Calculated properties

α-cristobalite SiO2(101) surface with 4.9 single silanol groups per nm², band of the B-O stretch of O bonded to B and Si (mixed with the symmetric B-O stretch of OH bonded to B; one mode per cell) at the reacting site before the step B-O-H* + HfCl4 → B-O-HfCl3* + HCl (earlier: BCl3 binds at O-H and loses Cl as HCl, then H2O replaces the grafted group's Cl with OH, releasing HCl (twice)), computational cell 1.6 nm² in area by r2SCAN+rVV10 -> mean length of the stretching bonds 1.356 Å, Cartesian force constant between the bond's two atoms (along the bond) 29.8 eV/Å², share of the named motion in the band 67 %